DFT results

Compound, Space group, System, Functional, Remark, "Transverse orbital magnetoresistance Δρ/ρ (averaged over three axes, with field times mean free path at 100 T nm) [%]", "Transverse orbital magnetoresistance Δρ/ρ (averaged over three axes, with field times mean free path at 1000 T nm) [%]", "Longitudinal orbital magnetoresistance Δρ/ρ (averaged over three axes, with field times mean free path at 100 T nm) [%]", "Longitudinal orbital magnetoresistance Δρ/ρ (averaged over three axes, with field times mean free path at 1000 T nm) [%]"
Ni2In3, P-3m1, r2SCAN structure, r²SCAN + Boltzmann transport with a constant mean free path, not checked against measurements, 0.95, 30, 0.45, 8.5
KNb4O6, P4/mmm, r2SCAN structure, PBEsol + Boltzmann transport with a constant mean free path, not checked against measurements, 0.54, 24, 0.16, 5.1
Sc3As2, Pnma, "r2SCAN structure, axes b < a < c", r²SCAN with spin–orbit coupling + Boltzmann transport with a constant mean free path, not checked against measurements, 2.5, 69, 0.45, 8.4
Ni3Sn-type La3Al, P63/mmc, after r2SCAN structural relaxation, HSE06 + Boltzmann transport with a constant mean free path, not checked against measurements, 2.6, 46, 1.2, 15
Sr2Bi3, Pnna, "structure relaxed with r2SCAN, axes chosen so that a > b > c", LAK + Boltzmann transport with a constant mean free path, "not checked against measurements; without dispersion, so weakly bound layers or chains may lie too far apart", 3.6, 140, 1.1, 9.5
Ba, Cmcm, "DFT-r2SCAN optimised structure, a0 < c0 < b0", r²SCAN + Boltzmann transport with a constant mean free path, not checked against measurements; the structure isn't fully relaxed; the lattice has imaginary phonons at 295 K in one or more functionals, 2.2, 71, 0.57, 12
MoNiP8, P-31c, after r2SCAN structural relaxation, PBEsol + Boltzmann transport with a constant mean free path, not checked against measurements, 3.8, 100, 1.6, 28
InNbS2, P-6m2, r2SCAN structure, r²SCAN with spin–orbit coupling + Boltzmann transport with a constant mean free path, not checked against measurements, 1.3, 41, 0.37, 7.8
ZrRuP, Pnma, "r2SCAN cell and atomic positions, with c > a > b", r²SCAN with spin–orbit coupling + Boltzmann transport with a constant mean free path, not checked against measurements, 1.5, 42, 0.49, 14
Zr2Si, I4/mcm, r2SCAN structure, HSE06 + Boltzmann transport with a constant mean free path, not checked against measurements, 2.3, 68, 0.84, 15
Pt5Ga3, Cmmm, "relaxed using the r2SCAN functional, c the shortest axis and b the longest", LAK + Boltzmann transport with a constant mean free path, not checked against measurements; the lattice has imaginary phonons at 295 K in one or more functionals, 1.1, 30, 0.65, 20
Pt3Al, I4/mcm, after r2SCAN structural relaxation, r²SCAN + Boltzmann transport with a constant mean free path, not checked against measurements; the lattice has imaginary phonons at 295 K in one or more functionals, 1.6, 33, 0.89, 19
BaNiSn3, I4mm, after r2SCAN structural relaxation, LAK + Boltzmann transport with a constant mean free path, not checked against measurements, 2.1, 46, 1.3, 20
L21 Ni2NbGa, -, after r2SCAN structural relaxation, PBEsol + Boltzmann transport with a constant mean free path, not checked against measurements; the lattice has imaginary phonons at 295 K in one or more functionals, 0.61, 35, 0.23, 4.7
MgGa2, Pbam, "relaxed using the r2SCAN functional, c the shortest axis and b the longest", HSE06 + Boltzmann transport with a constant mean free path, not checked against measurements, 3.6, 70, 1.5, 20
LaTe3, Cmcm, "DFT-r2SCAN optimised structure, a0 < c0 < b0", PBEsol + Boltzmann transport with a constant mean free path, "not checked against measurements; without dispersion, so weakly bound layers or chains may lie too far apart", 1.8, 92, 0.63, 14